First-principles data

| crystal | symmetry | system | method | result |
|---|---|---|---|---|
| Zn3WN4 | P6_3mc | temperature: 300 | r2SCAN | lattice thermal conductivity along the most conductive direction at room temperature (BTE, r2SCAN) 45.42 W m-1 K-1; r2SCAN-BTE orientationally averaged lattice thermal conductivity at room temperature in the isotopically pure limit 43.81 W m-1 K-1; relative weight of four-phonon processes in the scattering of heat-conducting phonons at room temperature (r2SCAN Boltzmann transport) 9 %; thermal-conductivity-weighted median phonon mean free path at room temperature from r2SCAN BTE calculations 209.1 nm |
| BiScO4 | Cmmm | temperature: 300 | r2SCAN | lattice thermal conductivity along the most conductive direction at room temperature (BTE, r2SCAN) 32.21 W m-1 K-1; minimum principal component of κ_ph(300 K) from the BTE at the r²SCAN level 15.42 W m-1 K-1; lattice thermal conductivity anisotropy ratio κ_max/κ_min at room temperature (BTE, r2SCAN) 2.09; r2SCAN-BTE orientationally averaged lattice thermal conductivity at room temperature in the isotopically pure limit 22.85 W m-1 K-1; mean relative phonon linewidth at room temperature (BTE, r2SCAN) 1.3 %; coherence fraction κ_C/(κ_P + κ_C) at room temperature from r2SCAN BTE calculations 1 % |
| MgMoN2 | P63/mmc | - | r2SCAN | lattice thermal conductivity along the most conductive direction at room temperature (BTE, r2SCAN) 67.02 W m-1 K-1; thermal-conductivity-weighted median phonon mean free path at room temperature from r2SCAN BTE calculations 83.6 nm; r2SCAN-BTE orientationally averaged lattice thermal conductivity at room temperature in the isotopically pure limit 66.84 W m-1 K-1; relative weight of four-phonon processes in the scattering of heat-conducting phonons at room temperature (r2SCAN Boltzmann transport) 2 % |
| NdTaO4 | P21/c | temperature: 300 | r2SCAN | lattice thermal conductivity along the most conductive direction at room temperature (BTE, r2SCAN) 3.95 W m-1 K-1; r2SCAN-BTE orientationally averaged lattice thermal conductivity at room temperature in the isotopically pure limit 3.08 W m-1 K-1; relative weight of four-phonon processes in the scattering of heat-conducting phonons at room temperature (r2SCAN Boltzmann transport) 11 %; thermal-conductivity-weighted median phonon mean free path at room temperature from r2SCAN BTE calculations 9.9 nm |
| PtGeSe | P2_13 | temperature: 300 | r2SCAN | lattice thermal conductivity along the most conductive direction at room temperature (BTE, r2SCAN) 17.26 W m-1 K-1; minimum principal component of κ_ph(300 K) from the BTE at the r²SCAN level 17.26 W m-1 K-1; lattice thermal conductivity anisotropy ratio κ_max/κ_min at room temperature (BTE, r2SCAN) 1.00; r2SCAN-BTE orientationally averaged lattice thermal conductivity at room temperature in the isotopically pure limit 17.91 W m-1 K-1; mean relative phonon linewidth at room temperature (BTE, r2SCAN) 0.3 %; coherence fraction κ_C/(κ_P + κ_C) at room temperature from r2SCAN BTE calculations 0.0 % |
| Hg2Pt3O8 | R-3m | temperature: 300 | r2SCAN | lattice thermal conductivity along the most conductive direction at room temperature (BTE, r2SCAN) 11.73 W m-1 K-1; r2SCAN-BTE orientationally averaged lattice thermal conductivity at room temperature in the isotopically pure limit 9.30 W m-1 K-1; relative weight of four-phonon processes in the scattering of heat-conducting phonons at room temperature (r2SCAN Boltzmann transport) 7 %; thermal-conductivity-weighted median phonon mean free path at room temperature from r2SCAN BTE calculations 25.9 nm |
| La2O2Te (lanthanum oxytelluride) | I4/mmm | temperature: 300 | r2SCAN | lattice thermal conductivity along the most conductive direction at room temperature (BTE, r2SCAN) 9.61 W m-1 K-1; minimum principal component of κ_ph(300 K) from the BTE at the r²SCAN level 3.96 W m-1 K-1; lattice thermal conductivity anisotropy ratio κ_max/κ_min at room temperature (BTE, r2SCAN) 2.43; r2SCAN-BTE orientationally averaged lattice thermal conductivity at room temperature in the isotopically pure limit 7.86 W m-1 K-1; mean relative phonon linewidth at room temperature (BTE, r2SCAN) 1.6 %; coherence fraction κ_C/(κ_P + κ_C) at room temperature from r2SCAN BTE calculations 1 % |
| Sr2GeSe4 | Ama2 | temperature: 300 | r2SCAN | lattice thermal conductivity along the most conductive direction at room temperature (BTE, r2SCAN) 0.52 W m-1 K-1; minimum principal component of κ_ph(300 K) from the BTE at the r²SCAN level 0.46 W m-1 K-1; lattice thermal conductivity anisotropy ratio κ_max/κ_min at room temperature (BTE, r2SCAN) 1.12; r2SCAN-BTE orientationally averaged lattice thermal conductivity at room temperature in the isotopically pure limit 0.50 W m-1 K-1; average frequency-normalised phonon broadening at room temperature at the r2SCAN level 4.5 %; proportion of the phonon thermal conductivity due to interband tunnelling at room temperature in r2SCAN 35 % |
| scheelite-type potassium pertechnetate | - | temperature: 300 | r2SCAN | lattice thermal conductivity along the most conductive direction at room temperature (BTE, r2SCAN) 0.92 W m-1 K-1; r2SCAN-BTE orientationally averaged lattice thermal conductivity at room temperature in the isotopically pure limit 0.92 W m-1 K-1; relative weight of four-phonon processes in the scattering of heat-conducting phonons at room temperature (r2SCAN Boltzmann transport) 26 %; thermal-conductivity-weighted median phonon mean free path at room temperature from r2SCAN BTE calculations 7.2 nm |
| delafossite copper aluminum oxide | R-3m | temperature: 300, grain: 20 | r2SCAN | lattice thermal conductivity along the most conductive direction at room temperature (BTE, r2SCAN) 75.89 W m-1 K-1; minimum principal component of κ_ph(300 K) from the BTE at the r²SCAN level 56.37 W m-1 K-1; lattice thermal conductivity anisotropy ratio κ_max/κ_min at room temperature (BTE, r2SCAN) 1.35; r2SCAN-BTE orientationally averaged lattice thermal conductivity at room temperature in the isotopically pure limit 63.83 W m-1 K-1; mean relative phonon linewidth at room temperature (BTE, r2SCAN) 2.0 %; coherence fraction κ_C/(κ_P + κ_C) at room temperature from r2SCAN BTE calculations 0.0 % |
| KSb(BO3)2 | R-3 | temperature: 300 | r2SCAN | lattice thermal conductivity along the most conductive direction at room temperature (BTE, r2SCAN) 10.09 W m-1 K-1; minimum over directions of the r2SCAN lattice thermal conductivity (LTC) at room temperature 1.82 W m-1 K-1; r2SCAN anisotropy ratio (max/min) of the lattice thermal conductivity κ_L at room temperature 5.5; r2SCAN-BTE orientationally averaged lattice thermal conductivity at room temperature in the isotopically pure limit 7.43 W m-1 K-1; mean relative phonon linewidth at room temperature (BTE, r2SCAN) 1.4 %; coherence fraction κ_C/(κ_P + κ_C) at room temperature from r2SCAN BTE calculations 3 % |
| CdZn4S5 | P3m1 | - | r2SCAN | lattice thermal conductivity along the most conductive direction at room temperature (BTE, r2SCAN) 12.39 W m-1 K-1; thermal-conductivity-weighted median phonon mean free path at room temperature from r2SCAN BTE calculations 127.9 nm; r2SCAN-BTE orientationally averaged lattice thermal conductivity at room temperature in the isotopically pure limit 11.52 W m-1 K-1; relative weight of four-phonon processes in the scattering of heat-conducting phonons at room temperature (r2SCAN Boltzmann transport) 19 % |
| xenotime yttrium phosphate | - | temperature: 300, grain: 20 | r2SCAN | lattice thermal conductivity along the most conductive direction at room temperature (BTE, r2SCAN) 22.35 W m-1 K-1; r2SCAN-BTE orientationally averaged lattice thermal conductivity at room temperature in the isotopically pure limit 17.26 W m-1 K-1; relative weight of four-phonon processes in the scattering of heat-conducting phonons at room temperature (r2SCAN Boltzmann transport) 5 %; thermal-conductivity-weighted median phonon mean free path at room temperature from r2SCAN BTE calculations 46.4 nm |
| LiSmP4O12 | C2/c | - | r2SCAN | lattice thermal conductivity along the most conductive direction at room temperature (BTE, r2SCAN) 3.57 W m-1 K-1; thermal-conductivity-weighted median phonon mean free path at room temperature from r2SCAN BTE calculations 35.3 nm; r2SCAN-BTE orientationally averaged lattice thermal conductivity at room temperature in the isotopically pure limit 3.25 W m-1 K-1; relative weight of four-phonon processes in the scattering of heat-conducting phonons at room temperature (r2SCAN Boltzmann transport) 13 % |
| BiCd2VO6 | Cmc2_1 | temperature: 300 | r2SCAN | lattice thermal conductivity along the most conductive direction at room temperature (BTE, r2SCAN) 2.78 W m-1 K-1; r2SCAN-BTE orientationally averaged lattice thermal conductivity at room temperature in the isotopically pure limit 2.05 W m-1 K-1; relative weight of four-phonon processes in the scattering of heat-conducting phonons at room temperature (r2SCAN Boltzmann transport) 9 %; thermal-conductivity-weighted median phonon mean free path at room temperature from r2SCAN BTE calculations 18.7 nm |
| α-zinc metaphosphate | - | temperature: 300 | r2SCAN | lattice thermal conductivity along the most conductive direction at room temperature (BTE, r2SCAN) 7.31 W m-1 K-1; r2SCAN-BTE orientationally averaged lattice thermal conductivity at room temperature in the isotopically pure limit 4.12 W m-1 K-1; relative weight of four-phonon processes in the scattering of heat-conducting phonons at room temperature (r2SCAN Boltzmann transport) 17 %; thermal-conductivity-weighted median phonon mean free path at room temperature from r2SCAN BTE calculations 6.9 nm |
| LiBaF3 (lithium barium fluoride) | Pm-3m | temperature: 300 | r2SCAN | lattice thermal conductivity along the most conductive direction at room temperature (BTE, r2SCAN) 3.26 W m-1 K-1; minimum principal component of κ_ph(300 K) from the BTE at the r²SCAN level 3.26 W m-1 K-1; lattice thermal conductivity anisotropy ratio κ_max/κ_min at room temperature (BTE, r2SCAN) 1.00; r2SCAN-BTE orientationally averaged lattice thermal conductivity at room temperature in the isotopically pure limit 3.27 W m-1 K-1; average frequency-normalised phonon broadening at room temperature at the r2SCAN level 4.7 %; coherence fraction κ_C/(κ_P + κ_C) at room temperature from r2SCAN BTE calculations 10 % |
| GaRhO3 | P6_3/mmc | temperature: 300 | r2SCAN | lattice thermal conductivity along the most conductive direction at room temperature (BTE, r2SCAN) 81.47 W m-1 K-1; r2SCAN-BTE orientationally averaged lattice thermal conductivity at room temperature in the isotopically pure limit 66.69 W m-1 K-1; relative weight of four-phonon processes in the scattering of heat-conducting phonons at room temperature (r2SCAN Boltzmann transport) 5 %; thermal-conductivity-weighted median phonon mean free path at room temperature from r2SCAN BTE calculations 101.0 nm |
| RbLa2PaO6 | P-3m1 | temperature: 300 | r2SCAN | lattice thermal conductivity along the most conductive direction at room temperature (BTE, r2SCAN) 5.88 W m-1 K-1; minimum over directions of the r2SCAN lattice thermal conductivity (LTC) at room temperature 1.51 W m-1 K-1; r2SCAN anisotropy ratio (max/min) of the lattice thermal conductivity κ_L at room temperature 3.9; r2SCAN-BTE orientationally averaged lattice thermal conductivity at room temperature in the isotopically pure limit 4.43 W m-1 K-1; average frequency-normalised phonon broadening at room temperature at the r2SCAN level 2.5 %; coherence fraction κ_C/(κ_P + κ_C) at room temperature from r2SCAN BTE calculations 7 % |
| CaNb2S4 | Pbcm | temperature: 300 | r2SCAN | lattice thermal conductivity along the most conductive direction at room temperature (BTE, r2SCAN) 9.12 W m-1 K-1; r2SCAN-BTE orientationally averaged lattice thermal conductivity at room temperature in the isotopically pure limit 6.22 W m-1 K-1; relative weight of four-phonon processes in the scattering of heat-conducting phonons at room temperature (r2SCAN Boltzmann transport) 5 %; thermal-conductivity-weighted median phonon mean free path at room temperature from r2SCAN BTE calculations 36.0 nm |
| Li2O2 | P-62m | temperature: 300, grain: 5 | r2SCAN | lattice thermal conductivity along the most conductive direction at room temperature (BTE, r2SCAN) 10.33 W m-1 K-1; r2SCAN-BTE orientationally averaged lattice thermal conductivity at room temperature in the isotopically pure limit 7.98 W m-1 K-1; relative weight of four-phonon processes in the scattering of heat-conducting phonons at room temperature (r2SCAN Boltzmann transport) 12 %; thermal-conductivity-weighted median phonon mean free path at room temperature from r2SCAN BTE calculations 7.6 nm |
| CaGaF5 | C2/c | temperature: 300 | r2SCAN | lattice thermal conductivity along the most conductive direction at room temperature (BTE, r2SCAN) 3.32 W m-1 K-1; minimum principal component of κ_ph(300 K) from the BTE at the r²SCAN level 2.00 W m-1 K-1; lattice thermal conductivity anisotropy ratio κ_max/κ_min at room temperature (BTE, r2SCAN) 1.66; r2SCAN-BTE orientationally averaged lattice thermal conductivity at room temperature in the isotopically pure limit 2.72 W m-1 K-1; mean relative phonon linewidth at room temperature (BTE, r2SCAN) 6.2 %; coherence fraction κ_C/(κ_P + κ_C) at room temperature from r2SCAN BTE calculations 24 % |
| Ca2LaSbO6 | Pc | temperature: 300 | r2SCAN | lattice thermal conductivity along the most conductive direction at room temperature (BTE, r2SCAN) 2.27 W m-1 K-1; r2SCAN-BTE orientationally averaged lattice thermal conductivity at room temperature in the isotopically pure limit 2.22 W m-1 K-1; relative weight of four-phonon processes in the scattering of heat-conducting phonons at room temperature (r2SCAN Boltzmann transport) 15 %; thermal-conductivity-weighted median phonon mean free path at room temperature from r2SCAN BTE calculations 29.6 nm |
| Cs2CaSnO4 | Pnma | temperature: 300 | r2SCAN | lattice thermal conductivity along the most conductive direction at room temperature (BTE, r2SCAN) 0.92 W m-1 K-1; r2SCAN-BTE orientationally averaged lattice thermal conductivity at room temperature in the isotopically pure limit 0.85 W m-1 K-1; relative weight of four-phonon processes in the scattering of heat-conducting phonons at room temperature (r2SCAN Boltzmann transport) 17 %; thermal-conductivity-weighted median phonon mean free path at room temperature from r2SCAN BTE calculations 4.3 nm |